r2SCAN run on Mg6SeS2Te3 in P31m, #157 finished: electron effective mass m* = 0.25 m0
LDA run on C18H8B2N4O4 in P-1, #2, at 1 GPa (remark: doubtful) finished: electron effective mass m* = 2.22 m0
r2SCAN run on Mg2Zn3SSe4 in R3m, #160, +3% biaxial strain in the (10-10) plane, other dimensions held finished: electron effective mass m* = 0.17 m0
GLLB-SC run on Zn3SeTe2 in C222, #21, -1.5% biaxial strain in the (001) plane finished: electron effective mass m* = 0.07 m0